DFT results

m-HfO₂, lanthanum dopant on a hafnium site (La_Hf), charge 0, spin 1/2, about C1 symmetry, nucleus: Hf with 7 O at 2.02 to 2.46 Å, 2.04 Å from the atom with the most spin by r2SCAN on HSE06 geometries (remark: the isotropic part lacks core polarization) -> isotropic hyperfine coupling constant of ¹⁷⁷Hf -19.0 MHz, ¹⁷⁷Hf anisotropic hyperfine parameter b (A∥ = a + 2b) -0.82 MHz
CO on Ru(0001) with every fcc hollow filled by H, molecularly adsorbed at 0.99 per nm² by RPA@PBEsol//r2SCAN+rVV10 (remark: not checked against measurements) -> adsorbate binding energy Eb (more negative = stronger binding) -0.28 eV
α-quartz SiO2 (space group P3221), C on Si's site, charge -1, spin 1/2, about C1 symmetry, nucleus: Si with 4 O at 1.60 to 1.63 Å, 2.9 Å from the atom with the most spin by DD-PBE0 on HSE06 geometries (remark: this charge is never the stable one; the isotropic part lacks core polarization) -> isotropic ²⁹Si hyperfine parameter A_iso -54.0 MHz, anisotropic part b of the silicon-29 hyperfine interaction (where A∥ = a + 2b) -3.83 MHz
InGaZnO₄ (amorphous, low density, 5.53 g/cm³), O atom (bonded to 1 Ga and 3 Zn at 1.91 to 2.27 Å), undefected host, quenched structure no. 8 by r2SCAN with semicore states (remark: such values missed their lab check; a learned potential made the glass; the sign means little, as η is near 1) -> ¹⁷O quadrupolar coupling constant C_Q 2.80 MHz
clean Ir(111) surface, surface Ir atom (bonded to 9 Ir, and to C and Cr of the adsorbate; 0.2 Å above the adsorbate-free surface's top heavy atom) beside reacted Cr(CO)6 (split into C4CrO4 (on Ir) and 2 × CO (on Ir)), surface coverage 0.98 nm⁻² by r2SCAN+rVV10 (remark: other products may be lower) -> min. Ir-Ir bond distance 2.70 Å, Ir-Ir bond length (max) 2.82 Å, distance from surface Ir to the bonded C atom of the adsorbate 2.06 Å, distance from surface Ir to the bonded Cr atom of the adsorbate 2.57 Å
a shorted capacitor of wurtzite Al0.67Sc0.33N (0001) between Pt(111) electrodes, 8 cation planes thick, ordered alloy with zigzag chains of the rarer cation, fcc Pt strained to fit the film, abrupt single-domain model, with 1/3 N removed for each outermost cation at its top interface, polarized toward the top interface by r2SCAN+rVV10 (remark: not checked against measurements) -> out-of-plane E-field in the film (negative if depolarizing) -7.4 MV/cm
gaseous Ni(OH), name: hydroxonickel by B2GP-PLYP-D3(BJ)//ωB97X-D3(BJ) (remark: not checked against measurements; spin-contaminated; an electronic state is unsure; a ground state's spin is unsure) -> adiabatic EA 1.17 eV
Mo(110)-(2×1) with 0.5 ML of O in threefold hollow sites, Si atom (in C3H9Si; bonded to 3 C, and to O of the surface) of reacted SiHMe3 (split into C3H9Si (on O) and H (on Mo)), surface coverage 0.89 nm⁻² by r2SCAN+rVV10 (remark: other products may be lower) -> minimum bond distance r_min(Si–C) 1.85 Å, distance from Si to its farthest bonded C neighbor 1.86 Å, adsorbate–substrate bond distance d(Si–O) 1.71 Å, perpendicular height above the outermost heavy atom of the adsorbate-free substrate 2.0 Å
β-Si₃N₄(0001) surface terminated with 6.0 Si-H and 6.0 NH groups per nm², reaction aniline → NHPh* + H* (by N-H scission, opening one of the surface's Si-N bonds), lateral cell area: 1.50 nm² by HSE06-D3(BJ)//r2SCAN+rVV10 (remark: not checked against measurements) -> ΔE, separated reactants → adsorbed products 0.97 eV
H-passivated Si(001)-(2×1), reaction SiHCl3(g) + H* → SiHCl2* + HCl(g) (exchange with a surface group; the two bonds swap partners) at a surface Si atom, 2.36 nm² slab cell by ωB97M-V//r2SCAN+rVV10 (remark: not checked against measurements) -> E_ads of the unreacted molecule (negative = bound) -0.38 eV, reaction energy from separated reactants to separated products 0.55 eV, reaction energy excluding product desorption (separated reactants to adsorbed products) 0.36 eV, desorption energy E_des (gaseous product) 0.19 eV
alpha-Ga₂O₃, silver dopant on a gallium site (Ag_Ga) by HSE06 (remark: less sure for a partly filled d or f shell; the host's gap may be too narrow) -> (−/2−) double acceptor level above the valence band 3.12 eV, (−/2−) double acceptor level below the conduction band 1.51 eV
C-decorated Σ11 (332)[11̄0] STGB of FCC Cu, interstitial segregant, 3.34 atoms/nm² of boundary by r2SCAN -> nearest-neighbor C-Cu distance (shortest) 2.07 Å, shortest C-C contact 2.53 Å, QTAIM (Bader) atomic charge of the C solute -0.91 e, change in grain boundary normal expansion with respect to the clean boundary 0.05 Å
Ni2Ga (space group P63/mmc), r2SCAN structure by r2SCAN + Boltzmann transport with a constant relaxation time (remark: this method missed its lab check on Hall coefficients for a constant mean free path; the lattice has imaginary phonons at 295 K in one or more functionals; a component's sign depends on the scattering that is assumed; so anisotropic that a polycrystal's value can lie far from the mean) -> weak-field ordinary Hall coefficient at 295 K with the magnetic field along the a axis -0.450 ×10⁻¹⁰ m³/C, weak-field ordinary Hall constant at 295 K for a c-axis field (positive if hole-like) 1.81 ×10⁻¹⁰ m³/C, ordinary RH at 295 K (low-field limit, directional average, negative if electron-like) 0.302 ×10⁻¹⁰ m³/C
HfZrO4 (space group Pc), Al on Zr's site, polar orthorhombic phase, Hf and Zr in alternate (001) planes, charge 0, spin 1/2, about C1 symmetry, nucleus: Al with 6 O at 1.92 to 2.00 Å, part of the defect, 1.97 Å from the atom with the most spin by r2SCAN on HSE06 geometries (remark: a lower, rearranged state exists) -> e²qQ/h of ²⁷Al 2.94 MHz, net spin within the atom's Voronoi cell -0.009 electrons
OH⁻ formation from gaseous GeF₂(OH)₂ by electron-induced ion-pair dissociation, leaving GeF₂(OH)⁺ by r2SCAN-D4//ωB97X-D3(BJ) (remark: not checked against measurements) -> reaction threshold energy from thermochemistry at 0 K 11.94 eV
surface reaction RhH(CO)₂(ads) + H(ads) → Rh(CO)₂(ads) + H₂(ads) on Rh(111) by harmonic transition-state theory on optB88-vdW//rev-vdW-DF2 (remark: the same calculation in rev-vdW-DF2 missed its lab check on barriers; the barrier may be too low, as DFT didn't follow the whole path) -> log10 of the forward rate coefficient in s⁻¹ per surface site at 200 °C, for unit coverages of the reactants 4.9, log10 of the forward rate coefficient in s⁻¹ per surface site at 300 °C, for unit coverages of the reactants 6.8, log10 of the forward rate coefficient in s⁻¹ per surface site at 400 °C, for unit coverages of the reactants 8.2, log10 of the reverse rate constant in s⁻¹ at 300 °C, per site at unit coverages 9.6